First-principles data

Task: estimate the ωB97M-V/SMD//B3LYP-D4 with 12 explicit outer waters plus a DLPNO-CCSD(T) correction found without them result for the aqueous equilibrium [Hg(H2O)6]²⁺ + CH2N5⁻ ⇌ [Hg(CH3N5)(OH)(H2O)2]⁺ + 3 H2O (ligand, in any protonation state: 5-aminotetrazolate) (remark: the same calculation in ωB97M-V/SMD missed its lab check; the method's mean absolute error on like measurements is 2.3 log units).
Answer: log10 of the association constant at 25 °C 10.6

Task: estimate the ωB97M-V/SMD//B3LYP-D4 with 12 explicit outer waters result for the aqueous equilibrium [Au(H2O)2]⁺ + S2O3²⁻ ⇌ [Au(S2O3)(H2O)]⁻ + H2O (ligand, in any protonation state: thiosulfate) (remark: this method missed its lab check; the method's mean absolute error on like measurements is 1.8 log units).
Answer: log10 of the association constant at 25 °C 18.3 and standard Gibbs free energy change for the reaction at 25 °C -104.7 kJ/mol

Task: estimate the r2SCAN-D4/SMD//B3LYP-D4 with no outer waters result for the reaction [Sn(H<sub>2</sub>O)<sub>5</sub>]²⁺ + C<sub>6</sub>H<sub>5</sub>N<sub>3</sub> ⇌ [Sn(C<sub>6</sub>H<sub>5</sub>N<sub>3</sub>)(H<sub>2</sub>O)<sub>3</sub>]²⁺ + 2 H<sub>2</sub>O in aqueous solution (ligand, in any protonation state: benzotriazole) (remark: the same calculation in ωB97M-V/SMD missed its lab check; the method's mean absolute error on like measurements is 8.8 log units).
Answer: log10 of the association constant at 25 °C -0.8

Q: What does ωB97M-V/SMD//B3LYP-D4 with 12 explicit outer waters give for the aqueous equilibrium [GeF4(H2O)2] + F⁻ ⇌ [GeF5(H2O)]⁻ + H2O (remark: this method missed its lab check; the method's mean absolute error on like measurements is 1.8 log units)?
A: The log10 of the association constant at 25 °C is 1.0 and the standard Gibbs free energy change for the reaction at 25 °C is -5.8 kJ/mol.

Q: What does PBE0-D3(BJ)/SMD//B3LYP-D4 with no outer waters give for the aqueous equilibrium [Cd(H2O)7]²⁺ + H3SiO4⁻ ⇌ [Cd(H3SiO4)(H2O)5]⁺ + 2 H2O (ligand, in any protonation state: silicate) (remark: the same calculation in ωB97M-V/SMD missed its lab check; the method's mean absolute error on like measurements is 8.8 log units)?
A: The log10 of the association constant at 25 °C is 10.6.

Q: What does ωB97M-V/C-PCM//B3LYP-D4 with no outer waters give for the reaction [Co(H<sub>2</sub>O)<sub>6</sub>]²⁺ + C<sub>4</sub>H<sub>13</sub>N<sub>3</sub> ⇌ [Co(C<sub>4</sub>H<sub>13</sub>N<sub>3</sub>)(H<sub>2</sub>O)<sub>3</sub>]²⁺ + 3 H<sub>2</sub>O in aqueous solution (ligand, in any protonation state: diethylenetriamine) (remark: the same calculation in ωB97M-V/SMD missed its lab check)?
A: The log10 of the association constant at 25 °C is 21.0.

Task: estimate the r2SCAN-D4/SMD//B3LYP-D4 with no outer waters result for the aqueous-phase ligand substitution step [Pt(H<sub>2</sub>O)<sub>4</sub>]²⁺ + NH<sub>2</sub>OH ⇄ [Pt(NH<sub>2</sub>OH)(H<sub>2</sub>O)<sub>3</sub>]²⁺ + H<sub>2</sub>O (ligand, in any protonation state: hydroxylamine) (remark: the same calculation in ωB97M-V/SMD missed its lab check; the method's mean absolute error on like measurements is 8.8 log units).
Answer: log10 of the association constant at 25 °C 15.5

Q: What does PBE0-D3(BJ)/SMD//B3LYP-D4 with 12 explicit outer waters give for the aqueous-phase ligand substitution step [Pb(H<sub>2</sub>O)<sub>6</sub>]²⁺ + C<sub>2</sub>H<sub>3</sub>N<sub>3</sub> ⇄ [Pb(C<sub>2</sub>H<sub>3</sub>N<sub>3</sub>)(H<sub>2</sub>O)<sub>5</sub>]²⁺ + H<sub>2</sub>O (ligand, in any protonation state: 1,2,4-triazole) (remark: the same calculation in ωB97M-V/SMD missed its lab check; the method's mean absolute error on like measurements is 2.2 log units)?
A: The log10 of the association constant at 25 °C is 0.5.

Q: What does ωB97M-V/SMD//B3LYP-D4 with 12 explicit outer waters give for the aqueous equilibrium [Fe(H2O)6]²⁺ + C2H4O7P2⁴⁻ ⇌ [Fe(C2H4O7P2)(H2O)4]²⁻ + 2 H2O (ligand, in any protonation state: 1-hydroxyethane-1,1-diphosphonate) (remark: this method missed its lab check; the method's mean absolute error on like measurements is 1.8 log units)?
A: The log10 of the association constant at 25 °C is 15.0 and the standard Gibbs free energy change for the reaction at 25 °C is -85.4 kJ/mol.

Q: What does ωB97M-V/C-PCM//B3LYP-D4 with no outer waters give for the aqueous equilibrium [Pt(H2O)4]²⁺ + C2H3N3 ⇌ [Pt(C2H3N3)(H2O)3]²⁺ + H2O (ligand, in any protonation state: 1,2,4-triazole) (remark: the same calculation in ωB97M-V/SMD missed its lab check)?
A: The log10 of the association constant at 25 °C is 16.5.

Task: estimate the ωB97M-V/SMD//B3LYP-D4 with 12 explicit outer waters result for the formation of [Ga(C<sub>6</sub>H<sub>4</sub>NO<sub>2</sub>)(H<sub>2</sub>O)<sub>4</sub>]²⁺ and 2 H<sub>2</sub>O from [Ga(H<sub>2</sub>O)<sub>6</sub>]³⁺ and C<sub>6</sub>H<sub>4</sub>NO<sub>2</sub>⁻ in aqueous solution (ligand, in any protonation state: picolinate) (remark: this method missed its lab check; the method's mean absolute error on like measurements is 1.8 log units).
Answer: log10 of the association constant at 25 °C 6.6 and standard Gibbs free energy change for the reaction at 25 °C -37.6 kJ/mol

Task: estimate the r2SCAN-D4/SMD//B3LYP-D4 with no outer waters result for ligand exchange in water (C<sub>2</sub>H<sub>8</sub>N<sub>2</sub> + [Ga(H<sub>2</sub>O)<sub>6</sub>]³⁺ ⇌ [Ga(C<sub>2</sub>H<sub>8</sub>N<sub>2</sub>)(H<sub>2</sub>O)<sub>4</sub>]³⁺ + 2 H<sub>2</sub>O) (ligand, in any protonation state: ethylenediamine) (remark: the same calculation in ωB97M-V/SMD missed its lab check; the method's mean absolute error on like measurements is 8.8 log units).
Answer: log10 of the association constant at 25 °C 17.8

Q: What does ωB97M-V/SMD//B3LYP-D4 with 12 explicit outer waters give for the reaction of [Pb(NH<sub>3</sub>)<sub>2</sub>(H<sub>2</sub>O)<sub>2</sub>]²⁺ with NH<sub>3</sub> in water to give [Pb(NH<sub>3</sub>)<sub>3</sub>(H<sub>2</sub>O)<sub>2</sub>]²⁺ (remark: this method missed its lab check; the method's mean absolute error on like measurements is 1.8 log units)?
A: The log10 of the association constant at 25 °C is 2.3 and the standard Gibbs free energy change for the reaction at 25 °C is -13.2 kJ/mol.

Task: estimate the ωB97M-V/SMD//B3LYP-D4 with 12 explicit outer waters result for aqueous complex formation ([Zn(H<sub>2</sub>O)<sub>6</sub>]^2+ + C<sub>2</sub>O<sub>4</sub>^2- = [Zn(C<sub>2</sub>O<sub>4</sub>)(H<sub>2</sub>O)<sub>4</sub>] + 2 H<sub>2</sub>O) (ligand, in any protonation state: oxalate) (remark: this method missed its lab check; the method's mean absolute error on like measurements is 1.8 log units).
Answer: log10 of the association constant at 25 °C 6.1 and standard Gibbs free energy change for the reaction at 25 °C -34.6 kJ/mol

Q: What does PBE0-D3(BJ)/SMD//B3LYP-D4 with no outer waters give for the aqueous equilibrium [Co(H2O)6]²⁺ + Cl⁻ ⇌ [CoCl(H2O)5]⁺ + H2O (remark: the same calculation in ωB97M-V/SMD missed its lab check; the method's mean absolute error on like measurements is 8.8 log units)?
A: The log10 of the association constant at 25 °C is 7.8.

Task: estimate the ωB97M-V/SMD//B3LYP-D4 with 12 explicit outer waters result for the aqueous-phase ligand exchange equilibrium [Fe(NH<sub>2</sub>OH)<sub>2</sub>(H<sub>2</sub>O)<sub>4</sub>]³⁺ + NH<sub>2</sub>OH ⇄ [Fe(NH<sub>2</sub>OH)<sub>3</sub>(H<sub>2</sub>O)<sub>3</sub>]³⁺ + H<sub>2</sub>O (ligand, in any protonation state: hydroxylamine) (remark: this method missed its lab check; the method's mean absolute error on like measurements is 1.8 log units).
Answer: log10 of the association constant at 25 °C 5.2 and standard Gibbs free energy change for the reaction at 25 °C -29.6 kJ/mol

Task: estimate the ωB97M-V/SMD//B3LYP-D4 with 12 explicit outer waters result for the reaction [Co(H<sub>2</sub>O)<sub>6</sub>]³⁺ + Cl⁻ ⇌ [CoCl(H<sub>2</sub>O)<sub>5</sub>]²⁺ + H<sub>2</sub>O in aqueous solution (remark: this method missed its lab check; the method's mean absolute error on like measurements is 1.8 log units).
Answer: log10 of the association constant at 25 °C 0.8 and standard Gibbs free energy change for the reaction at 25 °C -4.6 kJ/mol

Task: estimate the r2SCAN-D4/SMD//B3LYP-D4 with no outer waters result for the aqueous equilibrium [Fe(C3H2O4)(H2O)4]⁺ + C3H2O4²⁻ ⇌ [Fe(C3H2O4)2(H2O)2]⁻ + 2 H2O (ligand, in any protonation state: malonate) (remark: the same calculation in ωB97M-V/SMD missed its lab check; the method's mean absolute error on like measurements is 8.8 log units).
Answer: log10 of the association constant at 25 °C 19.9

Q: What does PBE0-D3(BJ)/SMD//B3LYP-D4 with no outer waters give for the aqueous-phase ligand substitution [Ni(H<sub>2</sub>O)<sub>6</sub>]²⁺ + C<sub>2</sub>H<sub>3</sub>O<sub>3</sub>⁻ → [Ni(C<sub>2</sub>H<sub>3</sub>O<sub>3</sub>)(H<sub>2</sub>O)<sub>4</sub>]⁺ + 2 H<sub>2</sub>O (ligand, in any protonation state: glycolate) (remark: the same calculation in ωB97M-V/SMD missed its lab check; the method's mean absolute error on like measurements is 8.8 log units)?
A: The log10 of the association constant at 25 °C is 7.0.

Task: estimate the r2SCAN-D4/SMD//B3LYP-D4 with no outer waters result for C<sub>2</sub>H<sub>2</sub>N<sub>3</sub>⁻ binding to [Ga(H<sub>2</sub>O)<sub>6</sub>]³⁺ in water (giving [Ga(C<sub>2</sub>H<sub>3</sub>N<sub>3</sub>)(OH)(H<sub>2</sub>O)<sub>4</sub>]²⁺ + H<sub>2</sub>O) (ligand, in any protonation state: 1,2,4-triazole) (remark: the same calculation in ωB97M-V/SMD missed its lab check; the method's mean absolute error on like measurements is 8.8 log units).
Answer: log10 of the association constant at 25 °C 20.0

Q: What does DLPNO-CCSD(T)/CBS//B3LYP-D4 plus ωB97M-V/SMD solvation with no outer waters give for the aqueous equilibrium [Cu(NH3)3]⁺ + NH3 ⇌ [Cu(NH3)4]⁺ (remark: the same calculation in ωB97M-V/SMD missed its lab check; the method's mean absolute error on like measurements is 9.5 log units)?
A: The log10 of the association constant at 25 °C is -3.0.

Task: estimate the LC-ωPBE-D3(BJ)/SMD//B3LYP-D4 with no outer waters result for the aqueous equilibrium [RuF5(H2O)]⁻ + F⁻ ⇌ [RuF6]²⁻ + H2O (remark: the same calculation in ωB97M-V/SMD missed its lab check; the method's mean absolute error on like measurements is 8.8 log units).
Answer: log10 of the association constant at 25 °C 13.1

Task: estimate the PBE0-D3(BJ)/SMD//B3LYP-D4 with no outer waters result for the formation of [In(C<sub>6</sub>H<sub>12</sub>NO<sub>4</sub>)(H<sub>2</sub>O)<sub>3</sub>]²⁺ and 3 H<sub>2</sub>O from [In(H<sub>2</sub>O)<sub>6</sub>]³⁺ and C<sub>6</sub>H<sub>12</sub>NO<sub>4</sub>⁻ in aqueous solution (ligand, in any protonation state: bicinate) (remark: the same calculation in ωB97M-V/SMD missed its lab check; the method's mean absolute error on like measurements is 8.8 log units).
Answer: log10 of the association constant at 25 °C 21.7

Task: estimate the r2SCAN-D4/SMD//B3LYP-D4 with no outer waters result for the aqueous equilibrium [Ga(H2O)6]³⁺ + CN⁻ ⇌ [Ga(CN)(H2O)5]²⁺ + H2O (ligand, in any protonation state: cyanide) (remark: the same calculation in ωB97M-V/SMD missed its lab check; the method's mean absolute error on like measurements is 8.8 log units).
Answer: log10 of the association constant at 25 °C 14.2

Task: estimate the PBE0-D3(BJ)/SMD//B3LYP-D4 with no outer waters result for the aqueous equilibrium [Al(H2O)6]³⁺ + H2PO2⁻ ⇌ [Al(H2PO2)(H2O)5]²⁺ + H2O (ligand, in any protonation state: hypophosphite) (remark: the same calculation in ωB97M-V/SMD missed its lab check; the method's mean absolute error on like measurements is 8.8 log units).
Answer: log10 of the association constant at 25 °C 13.9

Task: estimate the ωB97M-V/SMD//B3LYP-D4 with 12 explicit outer waters result for ligand substitution in water ([Au(H<sub>2</sub>O)<sub>2</sub>]⁺ + NH<sub>3</sub> ⇄ [Au(NH<sub>3</sub>)(H<sub>2</sub>O)]⁺ + H<sub>2</sub>O) (remark: this method missed its lab check; the method's mean absolute error on like measurements is 1.8 log units).
Answer: log10 of the association constant at 25 °C 9.2 and standard Gibbs free energy change for the reaction at 25 °C -52.3 kJ/mol

Task: estimate the ωB97M-V/SMD//B3LYP-D4 with 12 explicit outer waters plus a DLPNO-CCSD(T) correction found without them result for the aqueous equilibrium [HfF3(H2O)5]⁺ + F⁻ ⇌ [HfF4(H2O)2] + 3 H2O (remark: the same calculation in ωB97M-V/SMD missed its lab check; the method's mean absolute error on like measurements is 2.3 log units).
Answer: log10 of the association constant at 25 °C 6.0

Q: What does ωB97M-V/SMD//B3LYP-D4 with 12 explicit outer waters give for the binding of the H<sub>2</sub>PO<sub>4</sub>⁻ anion to [Ru(H<sub>2</sub>PO<sub>4</sub>)(H<sub>2</sub>O)<sub>5</sub>]²⁺ yielding [Ru(H<sub>2</sub>PO<sub>4</sub>)<sub>2</sub>(H<sub>2</sub>O)<sub>4</sub>]⁺ + H<sub>2</sub>O in water (ligand, in any protonation state: phosphate) (remark: this method missed its lab check; the method's mean absolute error on like measurements is 1.8 log units)?
A: The log10 of the association constant at 25 °C is 2.3 and the standard Gibbs free energy change for the reaction at 25 °C is -13.0 kJ/mol.

Q: What does ωB97M-V/SMD//B3LYP-D4 with no outer waters give for the aqueous equilibrium [Cu(C2O4)(H2O)4] + C2O4²⁻ ⇌ [Cu(C2O4)2(H2O)]²⁻ + 3 H2O (ligand, in any protonation state: oxalate) (remark: this method missed its lab check; the method's mean absolute error on like measurements is 8.1 log units)?
A: The log10 of the association constant at 25 °C is 14.2 and the standard Gibbs free energy change for the reaction at 25 °C is -81.3 kJ/mol.

Q: What does ωB97M-V/SMD//B3LYP-D4 with no outer waters give for the aqueous equilibrium [Co(H2O)6]³⁺ + C5H7O2⁻ ⇌ [Co(C5H7O2)(H2O)4]²⁺ + 2 H2O (ligand, in any protonation state: acetylacetonate) (remark: this method missed its lab check; the method's mean absolute error on like measurements is 8.1 log units; a ligand is largely a radical, so the oxidation state is only formal)?
A: The log10 of the association constant at 25 °C is 35.9 and the standard Gibbs free energy change for the reaction at 25 °C is -205.0 kJ/mol.

Q: What does r2SCAN-D4/SMD//B3LYP-D4 with no outer waters give for C<sub>2</sub>H<sub>2</sub>N<sub>3</sub>⁻ binding to [Cr(H<sub>2</sub>O)<sub>6</sub>]³⁺ in water (giving [Cr(C<sub>2</sub>H<sub>3</sub>N<sub>3</sub>)(OH)(H<sub>2</sub>O)<sub>4</sub>]²⁺ + H<sub>2</sub>O) (ligand, in any protonation state: 1,2,4-triazole) (remark: the same calculation in ωB97M-V/SMD missed its lab check; the method's mean absolute error on like measurements is 8.8 log units)?
A: The log10 of the association constant at 25 °C is 22.6.

Q: What does r2SCAN-D4/SMD//B3LYP-D4 with no outer waters give for the equilibrium [VF<sub>3</sub>(H<sub>2</sub>O)<sub>3</sub>](aq) + F⁻(aq) ⇌ [VF<sub>4</sub>(H<sub>2</sub>O)<sub>2</sub>]⁻(aq) + H<sub>2</sub>O (remark: the same calculation in ωB97M-V/SMD missed its lab check; the method's mean absolute error on like measurements is 8.8 log units)?
A: The log10 of the association constant at 25 °C is 13.7.